Calculated properties

Task: estimate the PET-OMAD-S (machine-learned potential) result for Cd4Cu4As3P in I4mm.
Answer: volume 17.1 Å³/atom

Task: estimate the DFT (PBEsol) result for AlIrO₄ in Cmmm.
Answer: density of states within about 0.2 eV of the Fermi level 0.393 states/eV per atom, shear modulus (Hill average) 119.3 GPa, Young's modulus (Hill average) 307.2 GPa, Drude plasma energy (mean over directions) 2.213 eV, resistivity times mean free path, ρλ (mean over directions) 24.65 10⁻¹⁶ Ω m² and Poisson's ratio (Hill average) 0.287

Task: estimate the PET-MAD-S 1.6 (machine-learned potential) result for Mg₄Cd₂S₃Se₃ in P3m1.
Answer: shear modulus (Hill average) 18.14 GPa, Young's modulus (Hill average) 48.83 GPa, elastic constant C11 78.47 GPa, elastic constant C12 44.10 GPa, elastic constant C13 35.63 GPa and elastic constant C33 88.09 GPa

Task: estimate the MACE-MPA-0 (machine-learned potential) result for Y2PtN2 in I4/mmm.
Answer: bulk modulus 115 GPa

Q: What does hybrid DFT (HSE06) give for GaV₃O₈ in Cm (under uniaxial strain of -2.4% in the [010] direction)?
A: The largest spin moment on one atom is 0.782 μB, the energy relative to the unstrained cell is 5.381 meV/atom and the uniaxial stress, positive in tension is -6.020 GPa.

Task: estimate the SOGGA11-X result for MnEuSbF in Pmmn (at 1.5 GPa).
Answer: net magnetic moment 0.00 μB/atom

Task: estimate the PET-MAD-S 1.6 (machine-learned potential) result for AlGa₂P₂Sb in P3m1.
Answer: volume 23.0 Å³/atom

Task: estimate the DFT (r2SCAN) result for InSbV2O8 in P2.
Answer: volume 19.0 Å³/atom

Q: What does MACE-MPA-0 (machine-learned potential) give for Al₆CuCa in P4/mmm?
A: The shear modulus (Hill average) is 37.52 GPa, the Young's modulus (Hill average) is 95.44 GPa, the elastic constant C11 is 113.9 GPa, the elastic constant C12 is 35.86 GPa, the elastic constant C13 is 51.99 GPa and the elastic constant C33 is 123.8 GPa.

Task: estimate the DFT (PBEsol) result for Y₃La₅Mg₄ in I4/mmm.
Answer: longitudinal speed of sound in a polycrystal 3.689 km/s, transverse speed of sound in a polycrystal 2.179 km/s and elastic Debye temperature 231.4 K

Task: estimate the DFT (PBEsol) result for HgMgTe₂ in Pmn2₁ (at 4 GPa) (remark: doubtful: two programs disagree under PBEsol; without LO-TO splitting).
Answer: highest zone-center phonon frequency 291 cm-1

Q: What does hybrid DFT (HSE06) give for Zn₃MgO₄ in P4̄m2?
A: The formation energy is -1.82 eV/atom.